Simulation summary

## bare non-crystalline Al2O3, surface Al atom (bonded to 3 O, and to C of the adsorbate; 0.1 Å below the adsorbate-free surface's top heavy atom) beside intact adsorbed AlMe3, adsorption density 0.90 nm⁻²
r2SCAN on r2SCAN+rVV10 geometries results
remark: one small patch, and a learned potential made the glass; at best metastable, as a reacted form is lower
Bader charge of Al (ground state): 2.45 e
Bader charge of Al (with the core hole, counting its charge): 2.83 e

## AlN(0001) with a 3:4 ratio of adsorbed F to top-layer Al, surface Al atom (bonded to 3 N, and to F of the adsorbate; 4.4 Å below the adsorbate-free surface's top heavy atom) beside reacted CF2 (split into C (on Al and N) and 2 × F (on Al)), adsorption density 1.00 nm⁻²
r2SCAN on r2SCAN+rVV10 geometries results
remark: the slab has an unscreened polarization field; other products may be lower
Bader charge of Al (ground state): 2.42 e
Bader charge of Al (with the core hole, counting its charge): 2.75 e